First-principles data

Ag2ClF2 (Fddd) by DFT (r2SCAN) -> electron DOS effective mass 3.7 m_e, CB effective density of states at 300 K 1.7e+20 per cm³, energy separation to the next conduction band of the same spin 0.00 eV, hole mass 2.6 m_e, hole density-of-states effective mass 4.0 m_e, valence band effective density of states Nv at 300 K 2e+20 per cm³
La2RhPdAs2O2 (P-4m2) by DFT (r2SCAN) -> 4d-projected electron count per Pd site in the occupied bands 9.2, centroid of the occupied Pd 4d PDOS (EF = 0) -3.97 eV, 4s-projected electron count per As site in the occupied bands 1.6, centroid of the occupied As 4s PDOS (EF = 0) -11.89 eV, 4p-projected electron count per As site in the occupied bands 3.5, centroid of the occupied As 4p PDOS (EF = 0) -3.97 eV
RhPtZn6 (Pmm2) by DFT (r2SCAN) -> single-crystal elastic constant C44 31.0 GPa, single-crystal elastic constant C55 52.6 GPa, single-crystal elastic constant C66 32.2 GPa
C3BiH9 (P-1) by r2SCAN+SOC -> SOC-corrected r2SCAN band gap 3.86 eV
C8H4BrN2OTl (P21/c) by r2SCAN+rVV10 -> 2p-projected electron count per O site in the occupied bands 4.5, centroid of the occupied O 2p PDOS (E_VBM = 0) -3.49 eV, 2p-projected electron count per N site in the occupied bands 3.2, centroid of the occupied N 2p PDOS (E_VBM = 0) -4.16 eV, 1s-projected electron count per H site in the occupied bands 0.7, centroid of the occupied H 1s PDOS (E_VBM = 0) -6.19 eV
Cu3In3SiSe8 (P-4) by r2SCAN+rVV10 -> single-crystal elastic constant C11 73.9 GPa, single-crystal elastic constant C12 39.3 GPa, single-crystal elastic constant C13 46.6 GPa, single-crystal elastic constant C33 71.0 GPa, single-crystal elastic constant C44 33.6 GPa, single-crystal elastic constant C66 26.9 GPa
YbRe3O12 (P63/m) by DFT (r2SCAN) -> mean net atomic charge of Yb from Bader analysis 2.35 e, mean net atomic charge of Re from Bader analysis 2.97 e, mean net atomic charge of O from Bader analysis -0.94 e
SrEr2Se4 (Pnma) by r2SCAN+rVV10 -> shear modulus 31.7 GPa, elastic modulus (E) 80.8 GPa, Poisson's coefficient ν 0.28, crystal density 6.53 g/cc, inverse volume compressibility 59.6 GPa, universal elastic anisotropy index 0.17 [experiment: density = 6.44 g/cm³ (CaFe2O4 type, X-ray density)]